crystal	space group	method	remark	result
RuCoNi2Si8	Cm	PBE	doubtful: it includes the strain energy of another functional's geometry	formation energy -0.38 eV/atom
zinc-blende SiGe	F-43m	PET-OMAD-S (machine-learned potential)	-	volume 21.2 Å³/atom
CuSb4	Ccce	LDA	-	volume 24.2 Å³/atom
Cr3SiO8	Pmmm	PBE	-	density of states within about 0.4 eV of the Fermi level 0.313 states/eV per atom; spin polarisation near the Fermi level 99.40 %; largest spin moment on one atom 1.761 μB